Simulation summary

Task: estimate the N12-SX result for Hg substituting for Tl in Cs2TlAs (P21/m) (12.5% Hg) (remark: doubtful: a missing or small moment may come from starting with too little spin, or none).
Answer: calculated gap between filled and empty levels 0.000 eV, net spin moment of the cell 0.000 μB and largest spin moment on one atom 0.000 μB